Calculated properties

When CeRh₂Ge₂ (100) (#139) (8.2 Å thin film) is calculated with HSE, the net magnetization is 0.21 μB per atom.